First-principles data

formula & system & functional & remark & result \\
\hline
Si2H6 adsorbed on the (111) face of rhodium with an existing adlayer of 1.9 acac/nm² & 1.57 nm² cell, acac: acetylacetonate & optB88-vdW//rev-vdW-DF2 & the same calculation in rev-vdW-DF2 missed its lab check on clean surfaces; an adsorbed state may be short-lived; only a state on top of the layer, and a chemisorbed one may have been missed; it may split as it lands & adsorption energy (negative values indicate binding) -0.38 eV \\
N2H4 adsorbed on Ru(0001) precovered with 1.3 (Cp) per nm² & 1.59 nm² cell & rev-vdW-DF2 & this method missed its lab check on clean surfaces & adsorption energy (negative values indicate binding) -1.44 eV \\
WCp2H2 adsorbed on α-cristobalite SiO2(101) with 4.9 single silanols per nm² & molecular adsorption, coverage 0.61 nm⁻² & ωB97M-V//r2SCAN+rVV10 & the same calculation in r2SCAN+rVV10 missed its lab check & E_ads (negative for stable adsorption) -1.16 eV \\
BH3 on Mo(111) & - & rev-vdW-DF2 & this method missed its lab check & adsorption energy (negative values indicate binding) -2.84 eV \\
GaMe3 adsorbed on Si(100)-(2×1), with one F on each dimer atom & coverage 0.85 per nm², intact & HSE06-D3//r2SCAN+rVV10 & not checked against measurements; at best metastable, as a reacted form is lower in r2SCAN+rVV10 & E_ads (negative for stable adsorption) -0.45 eV \\
C2H4 on the fluorinated rutile TiO2(110) surface carrying 5.2 terminal and 5.2 bridging F atoms per nm² & molecular adsorption, coverage 0.87 nm⁻² & ωB97M-V//r2SCAN+rVV10 & not checked against measurements; depends on the slab's thickness; the surface is metastable, as it has a lower form & E_ads (negative for stable adsorption) -0.23 eV \\
HfCl4 adsorbed on the fluorinated m-HfO2(-111) surface with a surface F density of 18.3 nm⁻² & molecular adsorption, coverage 0.76 nm⁻² & HSE06-D3//r2SCAN+rVV10 & not checked against measurements; partly dissociated, with a bond stretched by over 18%; the surface is metastable, as it has a lower form; a bond of the surface opens & E_ads (negative for stable adsorption) -1.10 eV \\
atomic F adsorbed on Si-terminated NiSi2(111) & - & r2SCAN+rVV10//rev-vdW-DF2 & the same calculation in rev-vdW-DF2 missed its lab check & adsorption energy (negative values indicate binding) -5.35 eV; E_f (vs. HF(g), H2(g)) -1.67 eV \\
NO adsorbed on amorphous Si3N4 with 4.3 NH2 and 4.3 NH per nm² & molecular adsorption, coverage 0.86 nm⁻² & RPBE-D3//r2SCAN+rVV10 & not checked against measurements; one small patch, and a learned potential made the glass; the surface is metastable, as it has a lower form & E_ads (negative for stable adsorption) -0.33 eV \\
Cr(CO)6 precursor or reactant on an unpassivated α-Al2O3(0001) surface & molecular adsorption, coverage 0.73 nm⁻² & RPBE-D3//r2SCAN+rVV10 & not checked against measurements & E_ads (negative for stable adsorption) -0.80 eV \\
AlH3 adsorbed on the Al/Ni-terminated NiAl(110) surface & - & r2SCAN+rVV10//rev-vdW-DF2 & the same calculation in rev-vdW-DF2 missed its lab check & adsorption energy (negative values indicate binding) -2.52 eV; reaction energy for formation from Al(s) and H2(g) -0.97 eV \\
SiH3(NiPr2) on an isolated monolayer of MoS2 & molecular adsorption, coverage 0.72 nm⁻² & ωB97M-V//r2SCAN+rVV10 & not checked against measurements & E_ads (negative for stable adsorption) -0.66 eV \\
SiH3(NMe2) adsorbed on bare monoclinic ZrO2(-111) & molecular adsorption, coverage 0.75 nm⁻² & RPA@PBEsol//r2SCAN+rVV10 & not checked against measurements & E_ads (negative for stable adsorption) -1.42 eV \\
HN(CH3)2 on Si-terminated CoSi2(111) & - & optB88-vdW//rev-vdW-DF2 & the same calculation in rev-vdW-DF2 missed its lab check & adsorption energy (negative values indicate binding) -1.25 eV; formation energy relative to CH4(g), NH3(g) and H2(g) 0.63 eV \\
SiCl2 on NH-terminated TiN(111), with 1 ML NH in the next-layer N sites & molecular adsorption, coverage 1.08 nm⁻² & rev-vdW-DF2 & not checked against measurements; an idealized termination & E_ads (negative for stable adsorption) -2.26 eV \\
SiI2 on Si-terminated TaSi2(10-12) & - & RPBE//rev-vdW-DF2 & the same calculation in rev-vdW-DF2 missed its lab check; some starts fell apart, so it may be short-lived & adsorption energy (negative values indicate binding) -1.35 eV; formation energy relative to HI(g), SiH4(g) and H2(g) -1.38 eV \\